monoclinic Sr2Cu2US5 [C2/m]
functional: r2SCAN meta-GGA
hole mass (along b): 1.5 m_e

orthorhombic ordered Ba0.5Sr0.5Y2O4 [Pmc2_1]
functional: r2SCAN meta-GGA
hole mass (along b): 2.6 m_e
hole mass (along a): 3.5 m_e
hole mass (along c): 3.8 m_e

monoclinic PbCrVO5 [C2/c]
functional: r²SCAN+U
hole mass (at 2° from c): 2.6 m_e
hole mass (along b): 31 m_e
hole mass (at 2° from the normal to the bc plane): 42 m_e

CsRb4F5 [C2/m]
functional: r2SCAN meta-GGA
hole mass (along b): 8.9 m_e
hole mass (at 21° from the normal to the ab plane): 9.7 m_e
hole mass (at 4° from [10−1]): 20 m_e

monoclinic Cs2ThO3 [C2/m]
functional: r2SCAN meta-GGA
hole mass (at 4° from [10−1]): 1.8 m_e
hole mass (along b): 3.2 m_e
hole mass (at 2° from [101]): 3.8 m_e

tetragonal BaHfN2 [P4/nmm]
functional: r2SCAN meta-GGA
hole mass (in the ab plane): 0.61 m_e
hole mass (along c): 3.6 m_e

tetragonal Mg30NiVO32 [P4/mmm]
functional: r²SCAN+U
hole mass (along c): 40 m_e

monoclinic CsPmSnS3 [P2_1/m]
functional: r²SCAN+rVV10
hole mass (along b): 0.60 m_e
hole mass (along [101]): 2.4 m_e